Formula & Space group & Case & Theory & Remark & Defect formation energy [eV] \\
\hline
monoclinic Mo$_{5}$Nb$_{6}$Ge & C2/m & point defect Ge$_{\mathrm{Mo}}^{0}$ (site 2 of 3), 24-atom cell, chemical potentials of the pure elements & DFT (r2SCAN) & - & -0.14 \\
ZrTa3Ir4Si4 & Pm & neutral Ir vacancy (site 3 of 4), 24-atom cell, from the pure elements & DFT (PBEsol) & - & 2.91 \\
tetragonal Al$_{8}$CuPt$_{2}$Ru & P422 & point defect Ru$_{\mathrm{Pt}}^{0}$ (next to 8 Al and 2 Cu), 24-atom cell, chemical potentials of the pure elements & SevenNet-l3i5 (machine-learned potential) & - & 0.51 \\
HfSnSi2O8 & Cmmm & neutral Hf-on-Si antisite, 24-atom cell, from the pure elements & MACE-MPA-0 (machine-learned potential) & - & -2.08 \\
Ir & C2/m & neutral Ir vacancy (site 1 of 2), 27-atom cell, from the pure elements & hybrid DFT (HSE06) & doubtful: it includes the strain energy of another functional's geometry & 2.00 \\
tetragonal Pd$_{6}$ScLa & P4/mmm & point defect V$_{\mathrm{La}}^{0}$, 32-atom cell, chemical potentials of the pure elements & hybrid DFT (HSE06) & doubtful: it includes the strain energy of another functional's geometry & 5.11 \\
tetragonal Pd$_{4}$MgSr$_{2}$Si$_{3}$ & P-4m2 & point defect Si$_{\mathrm{i}}^{0}$, 40-atom cell, chemical potentials of the pure elements & r2SCAN+SOC & doubtful: it includes the strain energy of another functional's geometry & 1.34 \\
hexagonal W$_{2}$VCN$_{2}$ & P-6m2 & point defect N$_{\mathrm{C}}^{0}$, 24-atom cell, chemical potentials of the pure elements & BLYP & doubtful: it includes the strain energy of another functional's geometry & 0.42 \\
cubic RuTa$_{15}$ & Pm-3m & point defect O$_{\mathrm{i}}^{0}$, supercell size: 32 atoms, chemical potential limit: Ru-rich & DFT (r2SCAN) & - & -4.01 \\
rhombohedral Zn$_{6}$MgO$_{7}$ & R3m & point defect V$_{\mathrm{Zn}}^{0}$ (site 5 of 6), 42-atom cell, chemical potentials of the pure elements & PBEsol+D3 & doubtful: it includes the strain energy of another functional's geometry & 6.36 \\
orthorhombic Al$_{3}$GaIn$_{2}$Sb$_{6}$ & Pmm2 & point defect Sb$_{\mathrm{Al}}^{0}$ (site 1 of 2), 48-atom cell, chemical potentials of the pure elements & hybrid DFT (HSE06) & - & 1.97 \\
tetragonal GaPtLaN & P4/nmm & point defect Ga$_{\mathrm{La}}^{0}$, 32-atom cell, chemical potentials of the pure elements & DFT (r2SCAN) & - & 4.62 \\
tetragonal V$_{2}$Sc$_{2}$Ge$_{2}$N & I4/mmm & point defect Vac$_{\mathrm{Sc}}^{0}$, 35-atom cell, chemical potentials of the pure elements & DFT (PBEsol) & - & 3.22 \\
NaSr2Ta3O9 & P-3m1 & neutral Na-on-Ta antisite (site 2 of 2), 30-atom cell, from the pure elements & DFT (LDA) & doubtful: it includes the strain energy of another functional's geometry & 1.42 \\
monoclinic AgAu$_{3}$Sr$_{2}$ & Cm & point defect V$_{\mathrm{Ag}}^{0}$, 24-atom cell, chemical potentials of the pure elements & r2SCAN+SOC & doubtful: it includes the strain energy of another functional's geometry & 0.59 \\
Y2Ga3Al3 & Pmmm & neutral Ga-on-Y antisite, 32-atom cell, from the pure elements & PET-OMAD-S (machine-learned potential) & - & 2.85 \\
monoclinic HgSn$_{5}$Se$_{6}$ & C2/m & point defect V$_{\mathrm{Se}}^{0}$ (site 1 of 2), 36-atom cell, chemical potentials of the pure elements & DFT (PBEsol) & - & 0.61 \\
Rb2PdN2O4Cl2 & Cmce & neutral Cu interstitial, 44-atom cell, from the pure elements & DFT (PBEsol) & doubtful: the cell isn't fully relaxed & 1.88 \\
Zr3InC & C2/m & neutral Zr vacancy (15-fold site), 30-atom cell, from the pure elements & WC & doubtful: it includes the strain energy of another functional's geometry & 4.62 \\
Co5Se8 & I-4m2 & neutral H interstitial, 26-atom cell, Se-rich & DFT (PBEsol) & - & -0.09 \\
tetragonal Ag$_{2}$Au$_{9}$Pd & P4/mmm & point defect Pd$_{\mathrm{Ag}}^{0}$, 24-atom cell, chemical potentials of the pure elements & hybrid DFT (HSE06) & doubtful: it includes the strain energy of another functional's geometry & -0.34 \\
trigonal AlIn$_{2}$N$_{3}$ & P3m1 & point defect V$_{\mathrm{Al}}^{0}$ (site 2 of 2), 36-atom cell, chemical potentials of the pure elements & DFT (LDA) & doubtful: it includes the strain energy of another functional's geometry & 8.49 \\
rhombohedral Sc$_{8}$C$_{3}$NS$_{3}$ & R-3m & point defect V$_{\mathrm{C}}^{0}$, 30-atom cell, chemical potentials of the pure elements & hybrid DFT (HSE06) & doubtful: it includes the strain energy of another functional's geometry & 2.37 \\
Y4Se5Te & C2/m & neutral Te-on-Se antisite (site 2 of 3), 30-atom cell, from the pure elements & hybrid DFT (HSE06) & doubtful: it includes the strain energy of another functional's geometry & 0.78 \\